Computed values

crystal	space group	case	functional	remark	result	measured
In$_4$B$_4$As$_3$Sb$_5$	Pmm2, orthorhombic	under uniaxial strain of -1.5% in the [100] direction	PBEsol	-	electronic density of states near the Fermi level (within about 0.4 eV) 0.222 states/eV per atom; total energy per atom referenced to zero strain 0.460 meV atom⁻¹; stress along the uniaxial loading direction (positive for tension) -0.152 GPa	-
MgTi$_4$O$_8$	R$\bar{3}$m, rhombohedral	+1.6% equibiaxial strain in (0001), other strain components zero	GFN1-xTB (tight binding)	-	electronic density of states near the Fermi level (within about 0.4 eV) 0.727 states/eV per atom	-
Ta$_3$Nb$_4$Ru$_7$	P4mm, tetragonal	+2.25% equibiaxial strain in (001), other strain components zero	PBEsol	-	electronic density of states near the Fermi level (within about 0.4 eV) 0.954 states/eV per atom	-
Pd2LiBi	P4/mmm	P4/mmm order with 67% unlike pairs	PBE	-	electronic density of states near the Fermi level (within about 0.4 eV) 0.513 states/eV per atom	-
SnCSi	P3m1	-	PBE	-	electronic density of states near the Fermi level (within about 0.4 eV) 0.277 states/eV per atom	-
iron triantimonide skutterudite	-	-	PBE	-	electronic density of states near the Fermi level (within about 0.4 eV) 0.684 states/eV per atom; electron spin polarization in an energy window around E$_F$ -70.92 %; max. atomic spin moment m$_s$ 1.070 μB	-
WTiS$_4$	Imma, orthorhombic	under 5 GPa	r2SCAN	doubtful: the average over energy may be far from the value at the Fermi level itself, and can even change the other way	electronic density of states near the Fermi level (within about 0.4 eV) 0.448 states/eV per atom	-
MgHgTe2	Imma	-	r2SCAN	-	electronic density of states near the Fermi level (within about 0.4 eV) 0.302 states/eV per atom; energy relative to the ordered P4/mmm structure 20.64 meV atom⁻¹	-
SrHfBi$_2$Sb$_2$	Aem2, orthorhombic	(100) biaxial strain, ε = +3%	PBEsol	-	electronic density of states near the Fermi level (within about 0.4 eV) 0.564 states/eV per atom; direction-averaged in-plane stress σ$_{ip}$ (positive for tension) 2.822 GPa	-
ordered Nb$_{0.75}$Ta$_{0.25}$O$_2$	C222, orthorhombic	(100) biaxial strain, ε = +2%	r2SCAN	doubtful	electronic density of states near the Fermi level (within about 0.4 eV) 0.202 states/eV per atom	-
ζ-Fe2N-type tungsten semicarbide	-	(001) biaxial strain, ε = -0.8%	rev-vdW-DF2	-	electronic density of states near the Fermi level (within about 0.4 eV) 0.485 states/eV per atom	-
Hf$_4$ZrNbN$_6$	P3m1, trigonal	-	SCAN	-	electronic density of states near the Fermi level (within about 0.4 eV) 0.307 states/eV per atom	-
Mo$_3$Si$_5$C$_8$	P3m1, trigonal	+1.5% equibiaxial strain in (0001), other strain components zero	rSCAN	-	electronic density of states near the Fermi level (within about 0.4 eV) 0.393 states/eV per atom	-
HfVO$_4$	Pc, monoclinic	lattice fixed to that of HfWO$_4$	PBEsol	-	electronic density of states near the Fermi level (within about 0.4 eV) 0.297 states/eV per atom; electron spin polarization in an energy window around E$_F$ 97.41 %; max. atomic spin moment m$_s$ 0.997 μB	-
MoW2Se9	Cmmm	-	WC	-	electronic density of states near the Fermi level (within about 0.4 eV) 0.795 states/eV per atom	-
ordered Ta$_{0.5}$Nb$_{0.5}$N	Imm2, orthorhombic	ordered Imm2 structure with 75% unlike-atom pairs	PBE	-	electronic density of states near the Fermi level (within about 0.4 eV) 0.090 states/eV per atom; relative energy vs. the Imm2 ordering with 58% heteroatomic pairs 0.401 meV atom⁻¹	-
W2SeTe3	Pm	-	r²SCAN+D3(BJ)	-	electronic density of states near the Fermi level (within about 0.4 eV) 0.219 states/eV per atom	-
germanium	C2/m, monoclinic	-	RPBE	-	electronic density of states near the Fermi level (within about 0.4 eV) 0.439 states/eV per atom	-
Hf$_2$TaNbC$_4$	Imm2, orthorhombic	-	PBEsol	-	electronic density of states near the Fermi level (within about 0.4 eV) 0.278 states/eV per atom	-
scandium	Fm$\bar{3}$m, cubic	-	PBEsol	-	electronic density of states near the Fermi level (within about 0.4 eV) 1.790 states/eV per atom; shear modulus (VRH average) 24.97 GPa; polycrystalline Young's modulus (Hill) 64.90 GPa; ΔE vs. HCP 47.43 meV atom⁻¹; Poisson's ratio ν$_H$ in the Hill approximation 0.300; speed of sound (longitudinal, polycrystalline) 5.250 km s⁻¹	Sc (P63/mmc): longitudinal speed of sound = 5.57 km/s; Sc (hcp, α, P63/mmc): Poisson's ratio = 0.279 (298 K); Sc (α, P63/mmc): shear modulus = 29.7 GPa; Sc (α, hcp, P63/mmc): Young's modulus = 75.2 GPa (300 K)
HfV$_2$H$_4$	I4$_1$/a, tetragonal	(001) biaxial strain, ε = -0.5%	PBE	-	electronic density of states near the Fermi level (within about 0.4 eV) 0.488 states/eV per atom; total energy per atom referenced to zero strain 0.331 meV atom⁻¹; direction-averaged in-plane stress σ$_{ip}$ (positive for tension) -1.154 GPa	-
Y$_3$Pd$_4$	R$\bar{3}$, rhombohedral	under uniaxial strain of +3% in the [0001] direction	PBEsol	-	electronic density of states near the Fermi level (within about 0.4 eV) 0.528 states/eV per atom; total energy per atom referenced to zero strain 5.460 meV atom⁻¹; stress along the uniaxial loading direction (positive for tension) 2.889 GPa	-
Ga6SbBi5	Pmm2	+0.8% uniaxial strain along [100]	r2SCAN	-	electronic density of states near the Fermi level (within about 0.4 eV) 0.075 states/eV per atom; total energy per atom referenced to zero strain 0.303 meV atom⁻¹; stress along the uniaxial loading direction (positive for tension) 0.465 GPa	-
WGeSi	C2/m	+2.4% biaxial strain in the (010) plane	PBEsol	-	electronic density of states near the Fermi level (within about 0.4 eV) 0.236 states/eV per atom; total energy per atom referenced to zero strain 21.99 meV atom⁻¹; direction-averaged in-plane stress σ$_{ip}$ (positive for tension) 9.751 GPa	-